DFT results

monoclinic Zn$_2$LaBaSi$_2$ [C2/m] by SOGGA → atomic volume 23 Å^3/atom
tetragonal Al$_5$Ag [P4/mmm] by HSE06 → atomic volume 16 Å^3/atom